Computed values

Q: What does r2SCAN give for Zn2Sr in #191?
A: The E_form is -0.25 eV per atom.

Task: estimate the r²SCAN+U result for MoLiF4 in #65.
Answer: V/N 11.9 Å³ per atom

Q: What does r2SCAN give for AgIrO3 in Fd-3m?
A: The V/N is 12.7 Å³ per atom.

Q: What does r²SCAN+U+rVV10 give for MnTiI4 in P2/m (remark: the magnetic order is undecided)?
A: The max. atomic moment is 4.61 μB, the μ_0M is 0.00 T and the ferromagnetic stabilization energy relative to the lowest competing magnetic order is -4 meV per magnetic atom.